Calculated properties

| Crystal | Symmetry | Theory | Result |
|---|---|---|---|
| HfZrCTe | R3m | r2SCAN | ⟨q_Bader⟩(Hf) 1.78 e; ⟨q_Bader⟩(Zr) 1.57 e; ⟨q_Bader⟩(C) -2.23 e; ⟨q_Bader⟩(Te) -1.12 e |
| Ho₂RuB₆ | Pbam | r2SCAN | ⟨q_Bader⟩(Ho) 1.66 e; ⟨q_Bader⟩(Ru) -0.01 e; ⟨q_Bader⟩(B) -0.55 e |
| YAgAl4Ge2 | R-3m | r2SCAN | ⟨q_Bader⟩(Y) 1.68 e; ⟨q_Bader⟩(Ag) -3.36 e; ⟨q_Bader⟩(Al) 1.65 e; ⟨q_Bader⟩(Ge) -2.46 e |
| TiPt₃Cu₂ | Cmmm | r2SCAN | ⟨q_Bader⟩(Ti) 1.66 e; ⟨q_Bader⟩(Pt) -0.73 e; ⟨q_Bader⟩(Cu) 0.27 e |
| MgIr | Cmmm | r2SCAN | ⟨q_Bader⟩(Mg) 1.61 e; ⟨q_Bader⟩(Ir) -1.61 e |
| Sc₄Ni₂Cu₃ | P3̄m1 | r2SCAN | ⟨q_Bader⟩(Sc) 1.45 e; ⟨q_Bader⟩(Ni) -1.50 e; ⟨q_Bader⟩(Cu) -0.94 e |
| PtGeTe | Pmn21 | r2SCAN | ⟨q_Bader⟩(Pt) -0.67 e; ⟨q_Bader⟩(Ge) 0.59 e; ⟨q_Bader⟩(Te) 0.08 e |
| IrZn2Ga | P63/mmc | r2SCAN | ⟨q_Bader⟩(Ir) -1.39 e; ⟨q_Bader⟩(Zn) 0.42 e; ⟨q_Bader⟩(Ga) 0.55 e |
| BaMgPt2Zn | I-4m2 | r2SCAN | ⟨q_Bader⟩(Ba) 1.28 e; ⟨q_Bader⟩(Mg) 1.55 e; ⟨q_Bader⟩(Pt) -1.54 e; ⟨q_Bader⟩(Zn) 0.24 e |
| BaCaPtSi₃ | Fmmm | r2SCAN | ⟨q_Bader⟩(Ba) 1.26 e; ⟨q_Bader⟩(Ca) 1.44 e; ⟨q_Bader⟩(Pt) -1.60 e; ⟨q_Bader⟩(Si) -0.37 e |
| KLi₃TiO₄ | P1̄ | r2SCAN | ⟨q_Bader⟩(K) 0.81 e; ⟨q_Bader⟩(Li) 0.89 e; ⟨q_Bader⟩(Ti) 2.16 e; ⟨q_Bader⟩(O) -1.41 e |
| CH₅FO₄PSc | P2₁2₁2₁ | r2SCAN+rVV10 | ⟨q_Bader⟩(Sc) 2.23 e; ⟨q_Bader⟩(H) 0.30 e; ⟨q_Bader⟩(C) -0.78 e; ⟨q_Bader⟩(P) 3.69 e; ⟨q_Bader⟩(O) -1.46 e; ⟨q_Bader⟩(F) -0.78 e |
| PaCuPO | P4/nmm | r2SCAN | ⟨q_Bader⟩(Pa) 2.30 e; ⟨q_Bader⟩(Cu) 0.19 e; ⟨q_Bader⟩(P) -1.18 e; ⟨q_Bader⟩(O) -1.31 e |
| Na₃Ag₂IrO₆ | C2/m | r2SCAN | ⟨q_Bader⟩(Na) 0.87 e; ⟨q_Bader⟩(Ag) 0.78 e; ⟨q_Bader⟩(Ir) 2.21 e; ⟨q_Bader⟩(O) -1.07 e |
| VSb₃(PO₄)₆ | R3 | r2SCAN+U | ⟨q_Bader⟩(V) 2.11 e; ⟨q_Bader⟩(Sb) 3.31 e; ⟨q_Bader⟩(P) 3.91 e; ⟨q_Bader⟩(O) -1.48 e |
| Pd₂AgB | R3m | r2SCAN | ⟨q_Bader⟩(Pd) -0.15 e; ⟨q_Bader⟩(Ag) 0.02 e; ⟨q_Bader⟩(B) 0.27 e |